First-principles data

hfac adsorbed on Ir(111) (hfac: hexafluoroacetylacetonate) was studied in rev-vdW-DF2, where its minimum adsorbate–surface O–Ir distance equals 2.04 Å, its minimum adsorbate–surface C–Ir distance equals 2.09 Å, its longest oxygen-carbon bond length in the adsorbate equals 1.43 Å, its r_max(C–C), adsorbate-internal bonds equals 1.54 Å and its longest carbon-fluorine bond length in the adsorbate equals 1.36 Å.